Relaxed structures from a DFT study of one N2 molecule in amorphous Hf2Si2O5N2

They can include metastable forms, forms that only their symmetry keeps from distorting, and reference structures, such as a clean host or a free molecule. Many lattices were held, and may come from another functional. Learned potentials proposed many of the starting structures, and made any amorphous part.

A cell of the film with one added N2 (20 Hf, 22 N, 50 O and 20 Si atoms), relaxed in r2SCAN+rVV10:
112
Lattice="10.8604 -0.0117 -0.0561 -0.0153 11.3344 -0.1012 -0.0542 -0.1021 10.9051" pbc="T T T"
Hf 2.631 6.981 -0.031
Hf 5.589 2.895 0.104
O 7.476 9.77 0.137
Si 5.947 10.596 0.128
O 3.468 3.314 0.239
N 9.386 4.719 0.198
Hf 9.412 10.947 0.443
O 7.531 6.911 0.528
O 1.008 5.899 0.659
Hf 10.499 3.13 0.841
Si 0.046 7.207 0.998
Hf 5.551 5.986 1.092
Si 8.589 5.754 1.216
O 9.951 1.231 1.467
O 7.116 2.579 1.52
O 1.228 8.263 1.457
O 1.389 2.438 1.726
N 5.716 10.432 1.796
O 4.375 1.33 1.896
O 3.581 6.489 1.876
N 5.088 4.132 2.031
N 9.696 6.805 2.049
O 9.141 9.838 2.097
O 7.485 5.09 2.245
Hf 7.206 9.179 2.247
Hf 3.262 2.98 2.263
Si 6.61 3.672 2.582
O 3.185 10.234 2.59
Si 4.455 11.233 2.573
O 10.244 3.618 2.8
O 6.132 7.436 2.767
O 0.593 10.737 3.14
Hf 0.612 1.377 3.338
Hf 1.738 9.054 3.251
O 2.651 4.504 3.418
Si 3.114 6.023 3.401
Si 9.791 7.179 3.706
O 2.624 1.541 3.877
O 1.95 7.042 3.898
O 7.325 10.296 3.907
O 8.241 7.857 3.956
Hf 9.51 10.231 4.122
O 6.561 3.409 4.185
O 4.781 0.253 4.312
Si 10.298 4.185 4.323
Si 6.76 7.165 4.262
N 10.737 8.482 4.253
N 9.905 0.914 4.511
O 4.334 6.343 4.468
N 10.268 5.837 4.609
O 7.176 5.742 4.812
O 0.748 3.279 4.928
O 3.425 8.834 5.079
N 9.004 3.535 5.232
Si 3.532 1.081 5.267
Si 7.432 4.225 5.323
O 5.931 8.072 5.356
Si 8.988 1.845 5.517
O 7.429 1.408 5.568
Si 4.366 7.54 5.599
Hf 6.465 11.088 5.698
O 2.489 11.226 5.723
O 3.285 2.712 5.898
Hf 0.788 6.957 5.892
O 8.568 10.215 5.978
Si 1.849 3.589 6.139
N 2.028 5.278 6.293
Si 2.756 9.72 6.395
O 4.835 1.065 6.486
N 8.992 7.545 6.466
N 8.014 7.128 6.8
N 1.426 8.732 6.785
N 6.944 4.087 6.923
O 9.598 1.512 7.1
N 4.012 7.021 7.159
Hf 5.264 2.899 7.365
N 4.032 9.883 7.484
N 1.264 2.926 7.611
Si 3.055 5.706 7.606
Hf 8.949 10.793 7.78
N 6.917 0.048 7.889
O 3.982 4.349 7.873
O 0.057 6.695 7.855
Si 10.604 2.46 8.053
O 0.249 10.688 8.115
O 9.584 3.738 8.343
Si 7.878 4.083 8.378
O 6.492 8.144 8.697
Hf 0.467 8.567 8.66
O 9.192 9.049 8.676
Hf 4.564 8.303 8.838
Hf 4.294 0.052 8.947
O 8.224 5.626 8.893
O 4.356 2.202 9.008
N 7.01 2.755 9.083
N 2.262 5.582 9.189
Si 7.149 1.058 9.254
O 10.795 1.538 9.42
Hf 2.588 3.458 9.351
Si 0.84 0.174 9.503
O 2.387 0.534 9.491
Hf 10.7 5.388 9.536
Hf 8.076 7.522 9.575
O 2.242 8.358 9.606
O 8.602 0.46 9.806
N 4.64 9.878 10.129
O 0.782 3.665 10.259
N 10.229 7.37 10.295
N 6.001 0.717 10.443
O 5.877 4.683 10.503
O 4.536 6.991 10.521
O 0.281 10.526 10.599

A cell of the film with one added N2 (20 Hf, 22 N, 50 O and 20 Si atoms), relaxed in r2SCAN+rVV10:
112
Lattice="10.8604 -0.0117 -0.0561 -0.0153 11.3344 -0.1012 -0.0542 -0.1021 10.9051" pbc="T T T"
Hf 2.617 6.99 -0.032
Hf 5.581 2.928 0.11
O 7.516 9.823 0.111
Si 5.969 10.628 0.104
N 9.353 4.789 0.2
O 3.43 3.248 0.259
Hf 9.452 10.94 0.383
O 7.52 6.975 0.539
N 2.568 10.542 0.57
O 0.985 5.916 0.676
N 2.188 0.235 0.838
Hf 10.469 3.209 0.916
Si 0.036 7.235 1.023
Hf 5.55 6.015 1.115
Si 8.574 5.819 1.242
O 10.072 1.217 1.403
O 7.147 2.628 1.529
O 1.226 8.278 1.501
N 5.697 10.398 1.759
O 1.328 2.673 1.905
O 3.589 6.483 1.899
O 4.41 1.322 2.012
N 5.089 4.134 2.012
N 9.683 6.858 2.096
O 9.165 9.877 2.082
Hf 7.227 9.182 2.219
Hf 3.278 2.978 2.307
O 7.454 5.153 2.255
Si 6.616 3.713 2.587
Si 4.522 11.209 2.657
O 10.068 3.728 2.82
O 6.204 7.463 2.844
O 3.298 10.164 2.841
O 0.618 10.714 3.168
Hf 0.603 1.355 3.349
Hf 1.763 9.022 3.331
Si 3.156 6.014 3.436
O 2.758 4.482 3.515
Si 9.806 7.196 3.774
O 2.606 1.5 3.904
O 1.946 6.994 3.902
O 7.294 10.301 3.867
O 8.304 7.94 4.068
Hf 9.493 10.215 4.127
O 6.554 3.509 4.196
N 10.764 8.491 4.343
O 4.83 0.278 4.38
Si 10.251 4.209 4.356
Si 6.83 7.235 4.354
N 9.866 0.914 4.491
O 4.382 6.355 4.485
N 10.254 5.855 4.678
O 0.727 3.296 4.89
O 7.273 5.83 4.94
O 3.412 8.764 5.08
Si 3.513 1.069 5.301
N 8.98 3.535 5.276
Si 7.431 4.275 5.359
O 5.958 8.104 5.437
Si 8.929 1.837 5.505
O 7.371 1.393 5.553
Si 4.4 7.527 5.636
Hf 6.419 11.05 5.708
O 2.505 11.181 5.743
O 3.269 2.706 5.897
Hf 0.824 6.948 5.921
O 8.467 10.217 5.955
Si 1.835 3.594 6.109
N 2.036 5.273 6.296
Si 2.816 9.679 6.399
O 4.787 1.055 6.553
N 1.511 8.691 6.847
N 6.907 4.088 6.938
O 9.534 1.512 7.081
N 4.032 6.969 7.176
Hf 5.241 2.903 7.393
N 4.199 9.813 7.359
N 1.233 2.953 7.578
Si 3.043 5.688 7.623
O -0.04 6.728 7.816
Hf 8.868 10.751 7.761
N 6.838 0.081 7.928
O 3.946 4.325 7.911
O 0.123 10.655 7.852
Si 10.575 2.456 8
O 9.562 3.72 8.358
Si 7.868 4.095 8.366
O 9.133 8.958 8.527
O 6.51 8.026 8.579
Hf 0.431 8.571 8.64
Hf 4.423 0.031 8.786
O 8.252 5.653 8.81
Hf 4.604 8.265 8.812
O 4.324 2.183 9.029
O 2.39 0.312 9.084
N 6.996 2.793 9.109
Si 0.823 0.102 9.206
N 2.227 5.57 9.199
Si 7.154 1.102 9.28
O 0.004 1.498 9.36
Hf 2.537 3.447 9.366
Hf 10.657 5.399 9.541
Hf 8.078 7.506 9.534
O 2.234 8.336 9.589
O 8.62 0.49 9.78
N 4.748 9.889 10.017
O 0.726 3.652 10.277
N 10.22 7.4 10.311
O 0.166 10.4 10.263
N 6.024 0.765 10.483
O 5.847 4.726 10.507
O 4.528 7.03 10.549

A cell of the film with one added N2 (20 Hf, 22 N, 50 O and 20 Si atoms), relaxed in r2SCAN+rVV10:
112
Lattice="10.8604 -0.0117 -0.0561 -0.0153 11.3344 -0.1012 -0.0542 -0.1021 10.9051" pbc="T T T"
Hf 2.605 7.016 -0.05
Hf 5.59 2.983 0.052
O 7.483 9.757 0.121
Si 5.949 10.579 0.119
O 3.459 3.287 0.24
N 9.373 4.775 0.201
O 7.521 6.975 0.52
Hf 9.407 10.94 0.493
O 0.995 5.918 0.657
Hf 10.518 3.188 0.875
Si 0.035 7.23 0.993
Hf 5.535 6.061 1.071
Si 8.587 5.824 1.219
O 7.189 2.917 1.349
O 10.145 1.223 1.453
O 1.222 8.28 1.453
O 1.401 2.549 1.8
N 5.656 10.316 1.773
O 3.581 6.532 1.873
N 7.807 0.649 1.981
O 4.454 1.331 1.972
N 5.075 4.207 2.001
N 9.696 6.853 2.07
O 9.163 9.774 2.124
Hf 7.202 9.119 2.24
Hf 3.298 2.975 2.282
O 7.486 5.242 2.298
Si 6.616 3.832 2.545
O 3.145 10.252 2.579
Si 4.455 11.193 2.582
O 10.171 3.645 2.816
N 7.477 1.127 2.927
O 6.174 7.433 2.864
O 0.581 10.705 3.188
Hf 0.604 1.351 3.339
Hf 1.745 9.039 3.261
O 2.7 4.501 3.436
Si 3.139 6.025 3.395
Si 9.808 7.162 3.748
O 2.631 1.518 3.876
O 1.954 7.022 3.887
O 7.269 10.188 3.938
O 6.589 3.51 4.139
O 8.3 7.877 4.065
Hf 9.503 10.167 4.161
O 4.778 0.188 4.331
Si 10.283 4.169 4.35
N 10.762 8.455 4.317
Si 6.822 7.201 4.37
N 9.873 0.886 4.506
O 4.35 6.348 4.47
N 10.272 5.819 4.643
O 0.746 3.253 4.912
O 7.256 5.805 4.98
O 3.425 8.823 5.051
Si 3.526 1.054 5.265
N 9 3.506 5.264
Si 7.449 4.242 5.344
O 5.941 8.077 5.444
Si 8.96 1.811 5.536
O 7.397 1.376 5.62
Si 4.37 7.538 5.599
Hf 6.435 11.031 5.736
O 2.475 11.212 5.728
O 3.286 2.695 5.897
Hf 0.824 6.938 5.89
O 8.524 10.214 5.993
Si 1.844 3.563 6.132
N 2.025 5.247 6.288
Si 2.772 9.707 6.382
O 4.819 1.045 6.491
N 1.455 8.72 6.792
N 6.922 4.039 6.923
O 9.585 1.483 7.111
N 3.973 7.012 7.145
Hf 5.235 2.886 7.352
N 4.091 9.872 7.422
N 1.257 2.911 7.607
Si 3.037 5.692 7.601
O -0.037 6.72 7.785
Hf 8.909 10.771 7.8
N 6.874 0.036 7.947
O 3.965 4.342 7.884
Si 10.599 2.434 8.054
O 0.199 10.668 8.087
O 9.574 3.709 8.353
Si 7.872 4.069 8.361
O 9.155 8.96 8.533
O 6.498 8.042 8.555
Hf 0.439 8.562 8.619
O 8.24 5.638 8.802
Hf 4.588 8.287 8.79
Hf 4.324 0.043 8.903
O 4.336 2.194 9
N 7.003 2.764 9.109
N 2.232 5.591 9.177
Si 7.143 1.062 9.303
O 2.389 0.437 9.444
Hf 2.565 3.464 9.356
Si 0.83 0.131 9.477
O -0.037 1.528 9.468
Hf 10.66 5.402 9.518
Hf 8.068 7.511 9.51
O 2.221 8.374 9.583
O 8.607 0.453 9.834
N 4.691 9.868 10.062
O 0.759 3.681 10.257
N 10.216 7.384 10.284
O 5.816 4.781 10.448
N 6.001 0.742 10.508
O 4.512 7.056 10.517
O 0.235 10.475 10.552

A cell of the film with one added N2 (20 Hf, 22 N, 50 O and 20 Si atoms), relaxed in r2SCAN+rVV10:
112
Lattice="10.8604 -0.0117 -0.0561 -0.0153 11.3344 -0.1012 -0.0542 -0.1021 10.9051" pbc="T T T"
Hf 2.529 6.78 -0.074
N 9.464 8.625 -0.124
Hf 5.574 2.867 0.048
O 7.112 9.455 0.043
N 9.46 4.881 0.08
Si 5.799 10.51 0.095
O 3.449 3.31 0.214
N 10.095 9.453 0.292
O 0.618 0.232 0.351
O 7.476 6.84 0.432
Hf 9.551 0.272 0.818
Hf 5.557 5.961 1.023
Hf 10.795 3.664 1.067
Si 8.574 5.789 1.15
Si 0.196 6.841 1.133
O 1.176 5.526 1.258
O 7.131 2.514 1.454
O 1.287 8.073 1.472
O 9.973 1.844 1.783
N 5.639 10.438 1.791
O 4.397 1.343 1.91
O 1.472 2.568 1.879
N 5.151 4.106 1.945
O 3.637 6.442 1.862
N 9.65 6.872 2.033
O 8.85 10.343 2.12
O 7.505 5.069 2.166
Hf 7.13 9.225 2.192
Hf 3.353 3.01 2.296
Si 6.671 3.647 2.501
O 3.139 10.287 2.611
Si 4.427 11.259 2.605
O 10.121 4.167 2.849
O 6.206 7.433 2.79
O 0.521 10.744 2.989
Hf 1.713 9.048 3.169
Hf 0.676 1.368 3.357
Si 3.189 6.018 3.398
O 2.847 4.476 3.557
Si 9.771 7.226 3.734
O 2.677 1.544 3.899
O 1.988 7.022 3.865
O 8.278 7.939 4.033
O 7.212 10.225 3.984
O 6.606 3.445 4.113
Hf 9.461 10.255 4.106
N 10.764 8.533 4.188
O 4.777 0.241 4.344
Si 6.798 7.223 4.315
Si 10.256 4.312 4.422
N 9.911 0.917 4.469
O 4.392 6.407 4.46
O 0.728 3.323 4.837
N 10.222 5.962 4.763
O 7.248 5.8 4.865
O 3.387 8.836 5.077
Si 3.539 1.056 5.29
N 8.993 3.526 5.259
Si 7.422 4.248 5.295
O 5.944 8.091 5.433
O 7.389 1.377 5.543
Si 8.949 1.813 5.47
Si 4.366 7.57 5.614
Hf 6.477 11.021 5.726
O 2.439 11.239 5.714
Hf 0.911 6.984 5.787
O 3.282 2.671 5.933
O 8.645 10.227 5.989
Si 1.841 3.586 6.06
N 2.062 5.253 6.213
Si 2.712 9.735 6.377
O 4.825 0.999 6.544
N 1.338 8.819 6.778
N 6.868 4.057 6.864
O 9.571 1.392 7.009
N 3.878 7.041 7.135
Hf 5.245 2.87 7.327
N 1.173 2.984 7.515
N 3.983 9.889 7.461
Si 3.036 5.647 7.563
O 0.026 6.61 7.658
Hf 8.981 10.635 7.846
N 7.013 -0.079 7.924
Si 10.531 2.409 7.897
O 3.979 4.318 7.852
O 9.479 3.662 8.195
Si 7.809 4.038 8.303
O 9.133 8.692 8.401
O 6.277 7.977 8.477
Hf 0.511 8.362 8.614
O 8.155 5.612 8.726
O 0.16 10.425 8.774
Hf 4.246 0.073 8.907
Hf 4.356 8.313 8.854
O 4.391 2.201 9.007
N 7.007 2.672 9.025
N 2.203 5.461 9.113
O 10.691 1.511 9.216
Hf 10.696 5.223 9.201
O 2.346 0.751 9.307
Si 7.161 0.973 9.274
Hf 2.579 3.337 9.293
Hf 7.806 7.487 9.405
O 2.308 8.228 9.538
Si 0.851 0.336 9.701
O 8.581 0.359 9.931
N 4.417 9.911 10.128
O 0.771 3.624 10.175
N 0.081 6.96 10.336
N 5.952 0.64 10.405
O 5.859 4.649 10.416
O 4.435 6.924 10.481

A cell of the film with one added N2 (20 Hf, 22 N, 50 O and 20 Si atoms), relaxed in r2SCAN+rVV10:
112
Lattice="10.8604 -0.0117 -0.0561 -0.0153 11.3344 -0.1012 -0.0542 -0.1021 10.9051" pbc="T T T"
O 1.247 11.045 -0.065
Hf 5.571 2.855 0.096
O 6.952 9.351 0.08
Si 5.741 10.515 0.117
O 3.426 3.328 0.207
N 9.489 4.766 0.208
O 7.535 6.775 0.378
Hf 10.509 3.088 0.815
Hf 5.596 5.986 1.016
Si 0.158 7.213 1.117
Si 8.613 5.782 1.182
O 1.29 6.066 1.233
Hf 0.04 10.655 1.434
O 7.159 2.601 1.488
O 10.304 1.171 1.624
O 0.891 8.642 1.661
O 1.36 2.749 1.845
O 3.712 6.531 1.843
N 5.599 10.456 1.808
O 4.313 1.366 1.876
N 5.129 4.137 1.976
N 9.628 6.93 2.013
O 7.537 5.107 2.235
Hf 7.165 9.273 2.2
O 9.113 9.958 2.213
Hf 3.282 3.055 2.258
Si 6.654 3.699 2.547
O 3.068 10.3 2.595
Si 4.369 11.28 2.575
O 6.266 7.473 2.776
O 10.082 3.536 2.851
Si 3.199 6.061 3.34
O 0.637 10.856 3.321
Hf 0.52 1.659 3.48
O 2.775 4.542 3.488
Hf 1.813 9.083 3.543
Si 9.762 7.248 3.705
O 1.997 7.061 3.842
O 2.568 1.582 3.862
O 7.213 10.335 3.94
O 8.29 7.97 4.1
O 6.589 3.491 4.163
Hf 9.368 10.243 4.242
O 4.706 0.297 4.31
Si 10.177 4.207 4.332
Si 6.819 7.244 4.313
N 10.734 8.512 4.311
O 4.396 6.399 4.435
N 9.78 0.934 4.533
N 10.24 5.862 4.551
O 0.684 3.321 4.887
O 7.256 5.831 4.894
O 3.456 8.832 5.03
Si 3.46 1.087 5.254
N 8.967 3.546 5.341
Si 7.408 4.287 5.35
O 5.953 8.106 5.415
Si 8.875 1.828 5.589
Si 4.401 7.54 5.608
O 7.298 1.452 5.718
Hf 6.366 11.046 5.743
O 2.439 11.171 5.651
Hf 0.821 6.896 5.809
O 3.17 2.663 5.91
O 8.412 10.276 6.029
Si 1.786 3.578 6.121
N 2.036 5.242 6.219
Si 2.79 9.712 6.373
O 4.743 1.052 6.514
N 1.443 8.73 6.715
N 6.875 4.139 6.931
O 9.568 1.377 7.119
N 3.923 7 7.121
N 4.144 9.846 7.338
Hf 5.305 2.863 7.382
Si 3.044 5.636 7.545
N 1.125 2.991 7.573
O -0.018 6.599 7.665
O 3.957 4.281 7.839
Hf 8.843 10.647 7.897
N 6.756 -0.057 7.964
Si 10.54 2.357 8.045
O 9.102 8.658 8.258
O 9.489 3.591 8.372
Si 7.825 4.027 8.356
O 6.305 7.907 8.418
Hf 0.476 8.382 8.543
O 0.11 10.472 8.505
Hf 4.439 0.068 8.78
O 8.285 5.575 8.794
Hf 4.408 8.316 8.819
O 2.434 0.672 8.868
O 4.401 2.205 9.047
N 6.955 2.696 9.029
N 2.202 5.459 9.097
Si 7.155 0.998 9.302
Hf 2.567 3.327 9.282
Hf 10.611 5.274 9.381
Hf 7.831 7.456 9.373
Si 1.03 0.207 9.474
O 0.05 1.537 9.482
O 2.293 8.215 9.479
O 8.651 0.501 9.644
N 4.405 9.938 10.057
O 0.786 3.722 10.294
N 10.718 7.179 10.268
O 5.853 4.638 10.435
O 4.503 6.931 10.44
N 5.99 0.649 10.473
N 9.072 8.924 10.534
Hf 2.54 6.668 10.736
N 9.516 9.936 10.708

A cell of the film with one added N2 (20 Hf, 22 N, 50 O and 20 Si atoms), relaxed in r2SCAN+rVV10:
112
Lattice="11.4538 0.45 -0.1206 0.4542 11.0337 -0.2322 -0.1188 -0.2239 11.1051" pbc="T T T"
O 1.943 6.809 -0.153
O 10.374 7.393 -0.23
O 4.344 9.905 -0.207
Hf 5.353 0.264 -0.05
N 7.448 10.046 -0.137
Si 10.393 0.795 -0.009
N 7.724 6.605 -0.021
N 4.57 7.004 0.204
Si 7.657 4.916 0.462
Hf 3.091 8.382 0.658
Hf 2.288 0.942 0.85
O 9.492 1.875 0.822
Hf 10.855 3.92 0.813
Si 6.157 6.848 0.808
O 0.677 8.61 1.001
O 0.246 0.214 1.088
O 4.207 1.364 1.286
O 2.97 4.307 1.329
O 8.846 4.322 1.407
O 11.584 5.562 1.397
N 6.299 5.238 1.455
Si 7.333 9.492 1.462
Hf 11.247 7.446 1.831
O 6.546 8.11 1.769
N 2.776 10.258 1.839
O 6.24 10.653 1.868
O 6.668 2.597 2.128
O 8.76 9.528 2.171
O 1.784 2.231 2.575
Hf 0.759 9.986 2.578
Hf 8.62 2.326 2.655
Si 2.811 3.567 2.736
O 1.653 7.05 2.743
O 10.552 3.522 2.947
O 4.138 8.432 2.995
Hf 5.501 1.24 3.192
Hf 6.045 4.322 3.228
O 4.306 3.095 3.261
O 10.963 9.097 3.272
Si 3.573 9.981 3.286
N 10.462 0.869 3.58
O 7.625 0.847 3.7
O 10.848 6.493 3.818
O 5.01 5.913 3.86
Hf 9.377 10.287 3.942
N 8.021 3.861 4.068
N 2.123 4.405 4.07
Hf 0.262 1.914 4.168
N 4.096 0.107 4.292
Si 4.504 7.389 4.273
Hf 9.774 4.88 4.398
N 2.157 9.996 4.38
Hf 1.403 6.329 4.519
O 8.17 8.976 4.784
O 5.962 2.663 5.139
O 5.676 8.131 5.058
N 3.078 7.409 5.198
O 1.965 2.205 5.593
N 10.65 3.364 5.561
Si 2.431 3.822 5.619
Si 2.291 8.831 5.698
Si 6.975 8.684 5.807
Hf 2.983 0.404 5.944
O 0.816 8.049 5.975
O 10.31 10.222 5.971
Hf 7.913 3.075 6.142
O 8.7 5.326 6.09
O 3.9 3.901 6.273
O 8.034 1.137 6.528
Si 5.08 2.848 6.514
O 1.629 5.01 6.458
O 6.535 10.058 6.508
O 10.004 7.533 6.671
Si 10.904 8.868 6.712
O 4.437 1.398 6.94
O 7.413 7.521 6.874
N 2.91 9.835 6.912
Si 8.724 6.605 7.13
Si 10.825 3.462 7.26
N 6.299 3.11 7.657
O 11.203 4.924 7.803
Hf 6.292 0.54 7.933
Hf 9.552 0.534 7.873
N 9.267 3.068 7.872
N 4.81 6.637 7.855
O 0.559 2.041 8.005
Si 1.165 5.235 8.083
O 11.096 9.54 8.185
N 4.42 7.575 8.306
O 0.804 6.755 8.415
N 8.781 5.871 8.659
N 8.464 10.959 8.677
O 5.383 10.521 8.822
Hf 3.435 9.929 8.927
Si 8.881 4.188 9.134
O 2.232 4.597 9.065
O 8.735 8.341 9.265
Si 6.036 3.239 9.412
N 10.72 1.062 9.559
Si 0.741 1.448 9.559
N 2.201 0.629 9.81
O 5.844 1.645 9.82
O 4.774 4.093 9.88
Si 8.604 9.824 9.909
Si 8.821 6.906 10.04
Hf 0.341 7.882 10.005
O 2.068 8.883 9.982
N 7.495 3.792 10.083
O 10.09 4.251 10.193
O 10.056 10.098 10.702
Hf 3.258 5.096 10.774
O 0.837 2.326 10.996

A cell of the film with one added N2 (20 Hf, 22 N, 50 O and 20 Si atoms), relaxed in r2SCAN+rVV10:
112
Lattice="11.4538 0.45 -0.1206 0.4542 11.0337 -0.2322 -0.1188 -0.2239 11.1051" pbc="T T T"
O 10.4 7.395 -0.206
O 4.325 9.982 -0.151
O 0.967 2.546 -0.059
O 1.95 6.799 -0.111
N 7.466 10.123 -0.11
Hf 5.359 0.323 -0.018
Si 10.423 0.793 0.027
N 7.745 6.606 -0.003
N 4.577 7.026 0.157
Si 7.66 4.914 0.468
Hf 3.1 8.384 0.687
Hf 10.86 3.917 0.841
Si 6.156 6.87 0.768
Hf 2.315 0.925 0.891
O 9.537 1.889 0.852
O 0.7 8.608 1.024
O 0.272 0.196 1.125
O 4.211 1.421 1.311
O 2.996 4.321 1.351
O 8.841 4.307 1.413
N 6.298 5.266 1.453
O 11.582 5.554 1.466
Si 7.313 9.557 1.475
O 6.512 8.167 1.698
Hf 11.286 7.445 1.871
N 2.789 10.252 1.887
O 6.217 10.702 1.888
O 6.69 2.618 2.143
O 8.703 9.598 2.243
O 1.826 2.227 2.608
N 8.972 7.008 2.593
Hf 0.781 9.968 2.62
Hf 8.635 2.346 2.679
Si 2.852 3.567 2.752
O 1.705 7.092 2.785
O 10.575 3.521 2.978
O 4.169 8.435 3.024
Hf 5.521 1.275 3.242
Hf 6.088 4.351 3.243
O 4.355 3.12 3.281
N 8.134 6.743 3.284
O 10.936 9.089 3.277
Si 3.598 9.978 3.327
N 10.499 0.862 3.61
O 7.638 0.882 3.737
O 5.019 5.913 3.877
O 11.009 6.449 3.991
Hf 9.401 10.34 3.992
N 8.06 3.853 4.102
N 2.18 4.388 4.099
Hf 0.298 1.909 4.186
N 4.118 0.116 4.322
Si 4.559 7.402 4.303
N 2.188 9.986 4.428
Hf 9.837 4.875 4.458
Hf 1.516 6.322 4.555
O 8.246 9.031 4.898
O 5.793 8.13 4.992
O 5.991 2.642 5.155
N 3.171 7.43 5.273
O 1.993 2.198 5.629
N 10.679 3.333 5.592
Si 2.472 3.808 5.648
Si 2.343 8.829 5.755
Si 7.012 8.686 5.857
Hf 3.01 0.401 5.981
O 0.872 8.036 6.019
O 10.399 10.242 6.001
O 8.742 5.323 6.125
Hf 7.95 3.057 6.154
O 3.942 3.893 6.298
O 8.074 1.115 6.535
Si 5.117 2.838 6.531
O 1.681 4.997 6.491
O 6.513 10.041 6.555
O 10.02 7.555 6.706
Si 10.953 8.868 6.74
O 7.423 7.503 6.908
O 4.468 1.395 6.971
N 2.948 9.841 6.965
Si 8.753 6.61 7.158
Si 10.85 3.458 7.286
N 6.339 3.109 7.665
O 11.219 4.932 7.8
Hf 9.589 0.532 7.897
N 9.292 3.064 7.896
Hf 6.313 0.528 7.963
O 0.586 2.055 8.047
Si 1.188 5.225 8.102
O 11.125 9.528 8.223
O 0.832 6.744 8.445
N 8.819 5.879 8.688
N 8.494 10.959 8.689
O 5.4 10.527 8.866
Hf 3.44 9.977 8.978
O 2.226 4.57 9.105
Si 8.91 4.194 9.152
O 8.728 8.354 9.314
Si 6.06 3.252 9.41
N 10.749 1.057 9.592
Si 0.754 1.466 9.599
N 2.225 0.662 9.839
O 5.864 1.663 9.829
O 4.796 4.102 9.875
Si 8.621 9.845 9.94
Hf 0.365 7.868 10.032
O 2.104 8.867 10
N 7.515 3.801 10.088
Si 8.849 6.914 10.065
O 10.119 4.25 10.213
O 10.069 10.107 10.739
Hf 3.276 5.095 10.78

A cell of the film with one added N2 (20 Hf, 22 N, 50 O and 20 Si atoms), relaxed in r2SCAN+rVV10:
112
Lattice="11.4538 0.45 -0.1206 0.4542 11.0337 -0.2322 -0.1188 -0.2239 11.1051" pbc="T T T"
O 4.345 9.991 -0.176
N 7.468 10.131 -0.095
Hf 5.364 0.364 0.007
Si 10.308 0.723 0.022
O 0.85 2.458 -0.02
N 7.806 6.577 -0.005
O 1.965 6.897 0.038
N 4.61 7.01 0.184
Si 7.665 4.888 0.459
Hf 3.209 8.459 0.647
O 9.175 1.541 0.811
Si 6.215 6.865 0.784
Hf 2.213 0.958 0.897
Hf 10.898 4.086 0.874
O 0.975 4.833 0.869
O 0.603 8.608 1.008
O 0.138 0.191 1.15
O 4.125 1.406 1.3
O 8.774 4.099 1.345
O 3.355 4.345 1.54
N 6.342 5.275 1.471
Hf 0.305 6.572 1.453
Si 7.336 9.565 1.501
O 6.572 8.151 1.727
N 2.708 10.261 1.874
O 6.185 10.69 1.879
O 6.551 2.592 2.105
O 10.475 5.782 2.326
O 8.686 9.691 2.32
O 1.775 2.276 2.608
Hf 8.54 2.277 2.551
Hf 0.673 9.879 2.612
Si 2.846 3.556 2.835
O 10.519 3.326 2.851
O 1.541 7.042 2.96
O 4.084 8.431 2.983
Hf 5.976 4.316 3.19
Hf 5.478 1.24 3.27
Si 3.515 9.988 3.314
O 4.265 3.009 3.465
O 10.876 9.199 3.534
N 10.43 0.831 3.625
O 7.527 0.947 3.77
O 4.943 5.911 3.859
N 7.967 3.885 4.009
N 9.978 7.503 4.035
N 2.109 4.423 4.145
Hf 9.704 4.841 4.096
Hf 9.328 10.45 4.072
N 4.532 11.103 4.088
Hf 0.23 1.847 4.191
Si 4.557 7.422 4.254
N 2.13 10.001 4.425
N 10.757 6.889 4.607
Hf 1.599 6.369 4.743
O 5.813 8.15 4.891
O 8.218 9.147 5.035
O 5.983 2.72 5.173
N 3.193 7.493 5.296
N 10.601 3.389 5.492
O 1.937 2.2 5.651
Si 2.409 3.801 5.689
Si 2.324 8.9 5.767
Si 6.945 8.704 5.881
Hf 3.008 0.432 5.974
O 8.785 5.405 5.956
O 10.401 10.332 6.045
Hf 7.92 3.116 6.094
O 0.88 8.081 6.095
O 3.885 3.912 6.319
O 7.995 1.154 6.503
Si 5.095 2.894 6.537
O 1.662 5.017 6.559
O 6.355 10.018 6.595
O 9.971 7.666 6.829
Si 10.931 8.956 6.776
O 4.458 1.434 6.948
O 7.361 7.473 6.872
N 2.945 9.893 6.963
Si 8.722 6.604 7.085
Si 10.791 3.492 7.204
N 6.305 3.173 7.666
N 9.246 3.075 7.844
O 11.186 4.934 7.793
Hf 9.521 0.625 7.887
Hf 6.269 0.542 7.952
O 0.467 2.031 8.023
Si 1.131 5.247 8.182
O 11.162 9.636 8.227
O 0.802 6.775 8.507
N 8.763 5.837 8.604
N 8.447 10.929 8.648
O 5.376 10.574 8.893
Hf 3.428 10.029 8.97
Si 8.856 4.176 9.123
O 2.153 4.595 9.199
O 8.656 8.313 9.284
Si 6 3.285 9.406
N 10.625 1.081 9.617
Si 0.64 1.456 9.6
N 2.126 0.666 9.834
O 5.827 1.686 9.808
O 4.722 4.1 9.917
Si 8.57 9.804 9.897
Si 8.849 6.861 9.987
Hf 0.302 8.048 9.989
O 2.138 8.846 9.962
N 7.461 3.814 10.06
O 10.044 4.227 10.223
O 10.086 9.98 10.616
O 10.367 7.06 10.687
Hf 3.222 5.066 10.887
